Within r²SCAN, Ta12Ni11B10 (P-6m2, #187) is found to have a net moment of 0.00 μB/atom. V5CuB6 (Pmmn, #59) was studied in r²SCAN, where its net moment equals 0.00 μB/atom.